monoclinic AsTe2 in C2/m, sheared by +1.5% between the [001] and [010] axes / PET-OMat-S (machine-learned potential) (remark: without LO-TO splitting) / highest zone-center phonon 207 cm-1
tetragonal Sc4AgZn in P4/mmm / PBEsol (remark: without LO-TO splitting) / highest zone-center phonon 193 cm-1
tetragonal WFe2Ni in P4/mmm, pressure: 7.5 GPa / PBEsol (remark: without LO-TO splitting) / highest zone-center phonon 302 cm-1
tetragonal LiAg2SbS4 in I-4, under uniaxial strain of -0.5% in the [110] direction / r2SCAN (remark: without LO-TO splitting) / highest zone-center phonon 364 cm-1
cubic MgZrPtAg in F-43m / SevenNet-0 (machine-learned potential) (remark: without LO-TO splitting) / highest zone-center phonon 239 cm-1
hexagonal Ba2AgCuSb2 in P-6m2, lattice parameters set to Ba2AgCuAs2 values / PBEsol (remark: without LO-TO splitting) / highest zone-center phonon 234 cm-1
monoclinic BaPb2Br5Cl in Cm / PBEsol (remark: without LO-TO splitting) / highest zone-center phonon 163 cm-1
HfSe2 in Pbca / PBEsol (remark: without LO-TO splitting) / highest zone-center phonon 241 cm-1
trigonal Rb2LiIrI6 in P-3m1, pressure: 4 GPa / r2SCAN (remark: without LO-TO splitting) / highest zone-center phonon 299 cm-1
rhombohedral ordered Ge0.625Si0.375 in R3m, under uniaxial strain of +2.4% in the [11-20] direction / PBEsol (remark: without LO-TO splitting) / highest zone-center phonon 399 cm-1
rhombohedral mercuric fluorosilicate in R-3, lattice parameters set to HgGeF6 values / HSE06 (remark: without LO-TO splitting) / highest zone-center phonon 685 cm-1
In3BAsSb3 in Pm / r2SCAN (remark: without LO-TO splitting) / highest zone-center phonon 452 cm-1
orthorhombic ScPb in Cmcm / LDA (remark: without LO-TO splitting) / highest zone-center phonon 215 cm-1
tetragonal Cu4TiTe4 in I-42m, pressure: 8 GPa / r2SCAN (remark: without LO-TO splitting) / highest zone-center phonon 311 cm-1
hexagonal LuTaAs2 in P63/mmc / SevenNet-0 (machine-learned potential) (remark: without LO-TO splitting) / highest zone-center phonon 228 cm-1
orthorhombic Sr2OIBr in Ima2, biaxially strained by +0.75% in the (100) plane / r2SCAN (remark: without LO-TO splitting) / highest zone-center phonon 471 cm-1